Simulation summary

C2H6N4NaO4P (space group C2/c) by r2SCAN+rVV10 → density-of-states mass of conduction electrons 2.4 m₀, Nc at 300 K 9.6e+19 per cm³, energy separation to the next conduction band 0.23 eV, mh* 7.7 m₀, hole DOS effective mass 9.4 m₀, effective density of states in the valence band at 300 K 7.2e+20 per cm³
HgZrTeO6 (space group P-31c) by DFT (r2SCAN) → density-of-states mass of conduction electrons 0.36 m₀, Nc at 300 K 5.4e+18 per cm³, energy separation to the next conduction band 1.18 eV, mh* 1.3 m₀, hole DOS effective mass 2.9 m₀, effective density of states in the valence band at 300 K 1.3e+20 per cm³
Tl3LaNd2Te6 (space group C2/m) by r2SCAN+rVV10 → density-of-states mass of conduction electrons 2.0 m₀, Nc at 300 K 7.1e+19 per cm³, energy separation to the next conduction band 0.18 eV, mh* 0.25 m₀, hole DOS effective mass 0.24 m₀, effective density of states in the valence band at 300 K 3e+18 per cm³
actinium tantalum oxide (Ac5Ta2O12) (space group C2/m) by DFT (r2SCAN) → density-of-states mass of conduction electrons 10 m₀, Nc at 300 K 8.1e+20 per cm³, gap to the next-higher conduction band in the same spin channel 0.31 eV, mh* 14 m₀, hole DOS effective mass 13 m₀, effective density of states in the valence band at 300 K 1.2e+21 per cm³
zinc indium chloride (ZnInCl3) (space group Cc) by r2SCAN+rVV10 → density-of-states mass of conduction electrons 4.7 m₀, Nc at 300 K 2.6e+20 per cm³, energy separation to the next conduction band 0.06 eV, mh* 2.3 m₀, hole DOS effective mass 4.7 m₀, effective density of states in the valence band at 300 K 2.6e+20 per cm³
AlAsBr6 (space group C2/m) by r2SCAN+rVV10 → density-of-states mass of conduction electrons 2.0 m₀, Nc at 300 K 6.9e+19 per cm³, energy separation to the next conduction band 0.34 eV, mh* 3.4 m₀, hole DOS effective mass 4.6 m₀, effective density of states in the valence band at 300 K 2.5e+20 per cm³
KRaCl3 (space group R-3) by r2SCAN+rVV10 → density-of-states mass of conduction electrons 0.47 m₀, Nc at 300 K 8.2e+18 per cm³, energy separation to the next conduction band 1.38 eV, mh* 12 m₀, hole DOS effective mass 21 m₀, effective density of states in the valence band at 300 K 2.5e+21 per cm³
lead cadmium oxide (PbCd2O4) (space group Pbam) by DFT (r2SCAN) → density-of-states mass of conduction electrons 0.14 m₀, Nc at 300 K 1.3e+18 per cm³, energy separation to the next conduction band 2.53 eV, mh* 2.4 m₀, hole DOS effective mass 3.6 m₀, effective density of states in the valence band at 300 K 1.7e+20 per cm³